Calculated properties

Q: What does r2SCAN+rVV10 give for rhombohedral Sc₂ON (R3̄m)?
A: The E_form is -2.84 eV per atom.